Calculated properties

Within r2SCAN meta-GGA, Cl<sub>4</sub>Li<sub>2</sub>Mg in Imma is found to have an aa component of the lattice thermal conductivity tensor at 300 K (BTE with r2SCAN force constants) of 1.98 W/m·K, a lattice thermal cond. κ<sub>latt</sub> ∥ b (T = 300 K, r2SCAN, Boltzmann eq.) of 3.08 W/m·K, a c-axis lattice thermal conductivity at 300 K from the Boltzmann transport equation with r2SCAN of 1.96 W/m·K, a phonon mean free path at 50% cumulative lattice thermal conductivity at 300 K (BTE, r2SCAN) of 16.1 nm, an average LTC at 300 K excluding isotope scattering, from r2SCAN Boltzmann transport calculations of 2.36 W/m·K and a four-phonon contribution to the total scattering rate of heat-carrying phonons at 300 K (BTE, r2SCAN) of 11.9 %.
Within r2SCAN meta-GGA, AsBePSi in Cc is found to have an aa component of the lattice thermal conductivity tensor at 300 K (BTE with r2SCAN force constants) of 74.57 W/m·K, a lattice thermal cond. κ<sub>latt</sub> ∥ b (T = 300 K, r2SCAN, Boltzmann eq.) of 74.67 W/m·K, a c-axis lattice thermal conductivity at 300 K from the Boltzmann transport equation with r2SCAN of 79.79 W/m·K, a phonon mean free path at 50% cumulative lattice thermal conductivity at 300 K (BTE, r2SCAN) of 557.7 nm, an average LTC at 300 K excluding isotope scattering, from r2SCAN Boltzmann transport calculations of 76.57 W/m·K and a four-phonon contribution to the total scattering rate of heat-carrying phonons at 300 K (BTE, r2SCAN) of 5.3 %.
Within r2SCAN+rVV10, ordered Ga<sub>0.5</sub>Al<sub>0.5</sub>Sb in R3m is found to have an aa component of the lattice thermal conductivity tensor at 300 K (BTE with r2SCAN force constants) of 41.18 W/m·K, a lattice thermal cond. κ<sub>latt</sub> ∥ b (T = 300 K, r2SCAN, Boltzmann eq.) of 41.18 W/m·K, a c-axis lattice thermal conductivity at 300 K from the Boltzmann transport equation with r2SCAN of 38.12 W/m·K, a phonon mean free path at 50% cumulative lattice thermal conductivity at 300 K (BTE, r2SCAN) of 821.7 nm, an average LTC at 300 K excluding isotope scattering, from r2SCAN Boltzmann transport calculations of 41.03 W/m·K and a four-phonon contribution to the total scattering rate of heat-carrying phonons at 300 K (dispersion-corrected r2SCAN) of 18.9 %.
Within r2SCAN meta-GGA, half-Heusler BiRhZr is found to have an aa component of the lattice thermal conductivity tensor at 300 K (BTE with r2SCAN force constants) of 12.85 W/m·K, a lattice thermal cond. κ<sub>latt</sub> ∥ b (T = 300 K, r2SCAN, Boltzmann eq.) of 12.85 W/m·K, a c-axis lattice thermal conductivity at 300 K from the Boltzmann transport equation with r2SCAN of 12.85 W/m·K, a phonon mean free path at 50% cumulative lattice thermal conductivity at 300 K (BTE, r2SCAN) of 87.6 nm, an average LTC at 300 K excluding isotope scattering, from r2SCAN Boltzmann transport calculations of 12.98 W/m·K and a four-phonon contribution to the total scattering rate of heat-carrying phonons at 300 K (BTE, r2SCAN) of 3.5 %.
AlO<sub>6</sub>Sc<sub>3</sub> in Cmc2<sub>1</sub> was studied in r2SCAN meta-GGA, where its aa component of the lattice thermal conductivity tensor at 300 K (BTE with r2SCAN force constants) equals 4.63 W/m·K, its lattice thermal cond. κ<sub>latt</sub> ∥ b (T = 300 K, r2SCAN, Boltzmann eq.) equals 3.19 W/m·K, its c-axis lattice thermal conductivity at 300 K from the Boltzmann transport equation with r2SCAN equals 5.65 W/m·K, its phonon mean free path at 50% cumulative lattice thermal conductivity at 300 K (BTE, r2SCAN) equals 17.0 nm, its average LTC at 300 K excluding isotope scattering, from r2SCAN Boltzmann transport calculations equals 4.49 W/m·K and its four-phonon contribution to the total scattering rate of heat-carrying phonons at 300 K (BTE, r2SCAN) equals 9.2 %.
Be<sub>3</sub>CdTe<sub>4</sub> in P-43m was studied in r2SCAN meta-GGA, where its aa component of the lattice thermal conductivity tensor at 300 K (BTE with r2SCAN force constants) equals 11.05 W/m·K, its lattice thermal cond. κ<sub>latt</sub> ∥ b (T = 300 K, r2SCAN, Boltzmann eq.) equals 11.05 W/m·K, its c-axis lattice thermal conductivity at 300 K from the Boltzmann transport equation with r2SCAN equals 11.05 W/m·K, its phonon mean free path at 50% cumulative lattice thermal conductivity at 300 K (BTE, r2SCAN) equals 125.7 nm, its average LTC at 300 K excluding isotope scattering, from r2SCAN Boltzmann transport calculations equals 11.65 W/m·K and its four-phonon contribution to the total scattering rate of heat-carrying phonons at 300 K (BTE, r2SCAN) equals 8.6 %.
Within r2SCAN meta-GGA, FOTm in P2<sub>1</sub>/c is found to have an aa component of the lattice thermal conductivity tensor at 300 K (BTE with r2SCAN force constants) of 6.24 W/m·K, a lattice thermal cond. κ<sub>latt</sub> ∥ b (T = 300 K, r2SCAN, Boltzmann eq.) of 8.23 W/m·K, a c-axis lattice thermal conductivity at 300 K from the Boltzmann transport equation with r2SCAN of 9.86 W/m·K, a phonon mean free path at 50% cumulative lattice thermal conductivity at 300 K (BTE, r2SCAN) of 34.4 nm, an average LTC at 300 K excluding isotope scattering, from r2SCAN Boltzmann transport calculations of 8.20 W/m·K and a four-phonon contribution to the total scattering rate of heat-carrying phonons at 300 K (BTE, r2SCAN) of 6.6 %.
ordered AgGaTe<sub>0.5</sub>Se<sub>1.5</sub> in C2 was studied in r2SCAN+rVV10, where its aa component of the lattice thermal conductivity tensor at 300 K (BTE with r2SCAN force constants) equals 0.62 W/m·K, its lattice thermal cond. κ<sub>latt</sub> ∥ b (T = 300 K, r2SCAN, Boltzmann eq.) equals 0.61 W/m·K, its c-axis lattice thermal conductivity at 300 K from the Boltzmann transport equation with r2SCAN equals 0.71 W/m·K, its phonon mean free path at 50% cumulative lattice thermal conductivity at 300 K (BTE, r2SCAN) equals 4.4 nm, its average LTC at 300 K excluding isotope scattering, from r2SCAN Boltzmann transport calculations equals 0.65 W/m·K and its four-phonon contribution to the total scattering rate of heat-carrying phonons at 300 K (BTE, r2SCAN) equals 27.8 %.